Calculations on RbRh3S5 in C2/m with r²SCAN with spin–orbit coupling yield a valence spin splitting of 0.00 meV, a valence spin splitting coefficient α of 0.00 eV Å, a conduction spin splitting of 0.00 meV and a conduction spin splitting coefficient α of 0.00 eV Å.
With r2SCAN, we obtain for Zn2SiF8 in C2/m an electron density of states mass of 0.53 m_e, an effective density of conduction states at 300 K of 9.6e+18 per cm³, a distance to the next conduction band of 2.85 eV, a hole mass of 3.3 m_e, a hole density of states mass of 17 m_e and an effective density of valence states at 300 K of 1.7e+21 per cm³.